compound & symmetry & case & theory & remark & calculated bandgap [eV] \\
\hline
ordered W₀.₂₅Mo₀.₇₅S₂ & Pmm2 & +1.6% biaxial strain in the (001) plane & GFN1-xTB (tight binding) & doubtful: it relaxed to a cell whose proportions differ from the given one's by over 8% & 0.94 \\
CuCo & C2/m & +0.8% uniaxial strain along [100] & GGA-PBE & - & 0.00 \\
ordered Hg₀.₂Zn₀.₈S & R3m & +1% uniaxial strain along [1-100], other dimensions held & GGA-PBEsol & - & 0.83 \\
molybdenum trichloride (MoCl₃) & - & two-dimensional structure, +3.6% biaxial strain in its plane & HSE06@PBE & - & 0.64 \\
Mg2Cd & Fm-3m & - & r²SCAN & - & 0.00 \\
Sb2O2BrI & P4mm & - & B3LYP & - & 2.40 \\
W₂MoO₉ & Cmmm & +3% uniaxial strain along [001] & revPBE & - & 0.15 \\
carbon (C) & - & two-dimensional structure, +0.75% uniaxial strain in its plane, at right angles to a shortest lattice vector & HSE & - & 0.00 \\